Computed values

compound & symmetry & functional & formation enthalpy [eV/atom] & observed \\
\hline
SrIn2P2 & P63/mmc & r2SCAN+rVV10 & -0.78 & - \\
tetragonal Li1 Sb2 Sn1 & P4/mmm & r2SCAN+rVV10 & -0.18 & - \\
orthorhombic B4 Be1 Sc1 & Cmmm & DFT (r2SCAN) & -0.53 & - \\
trigonal Pb1 Sb1 Te1 & P$\bar{3}$m1 & DFT (r2SCAN) & -0.23 & - \\
trigonal K2 Li2 P4 Th3 & P3m1 & r2SCAN+rVV10 & -1.14 & - \\
rhombohedral Ga1 In1 Mg1 O4 & R3m & DFT (r2SCAN) & -2.25 & - \\
triclinic Li7 Mo2 Ni1 O10 & P1 & r2SCAN+U & -2.10 & - \\
antifluorite K2PtCl6 & Fm-3m & r2SCAN+rVV10 & -1.52 & formation enthalpy -299.5 kcal/mol (298 K) \\
tetragonal Na1 Pd1 Si1 & P4/nmm & DFT (r2SCAN) & -0.39 & - \\
defect chalcopyrite zinc indium selenide & - & optB86b-vdW & -0.57 & - \\
BaCuS4 & P4/m & r2SCAN+rVV10 & -0.90 & - \\
tetragonal Al2 Ni1 Zn1 & P4/mmm & DFT (r2SCAN) & -0.27 & - \\